| Compound | Case | Functional | Remark | Equilibrium trap charge state with the Fermi level at E_v of GaAs [e] | q(E_F = E_CBM), GaAs [e] |
|---|---|---|---|---|---|
| As dangling bond (backed by two Ga and one As) with Se in place of the As near the interface of Al2O3 on As-terminated GaAs(001) | 1.2 Å into the GaAs from interface 2, the lower As-terminated (001) face of GaAs against Al2O3 | r2SCAN | one site in one model; shallow levels aren't counted | 0.00 | -2 |
| near-interfacial arsenic vacancy in the HfO2/GaAs(110) system | 3.1 Å into the GaAs from interface 1, the upper (110) face of GaAs against HfO2, at a site bonded to 4 Ga | HSE06 | one site in one model; shallow levels aren't counted; the defect moves or rebonds away from this site | 1 | -3 |
| near-interface V_As in a pseudomorphic Al0.25Ga0.75As/GaAs(001) heterostructure | 3.5 Å into the GaAs from interface 1, at a site bonded to 4 Ga | HSE06 | one site in one model; shallow levels aren't counted; the defect moves or rebonds away from this site | 1 | -3 |